Compound  Symmetry  Case  Theory  Remark  Result
HfSnSe4  Cmmm  -  PET-OMat-S (machine-learned potential)  -  heat of formation -0.66 eV atom⁻¹
ZrSSe  -  sheet, +1% biaxial strain in its plane  PET-OMat-S (machine-learned potential)  without LO-TO splitting  highest-frequency Γ mode without LO–TO splitting 305 cm-1
Hf2Sn2S7Se  Cm, #8  +3% uniaxial strain along [001], other dimensions held  r2SCAN  -  mean nearest-neighbour distance 2.570 Å; shortest S–neighbor distance in the first coordination shell 2.520 Å; distance from S to its farthest first-shell neighbor 2.674 Å
Mo8N5  Cmmm, #65  -  optB86b-vdW  -  electronic density of states near the Fermi level (within about 0.4 eV) 0.490 states/eV per atom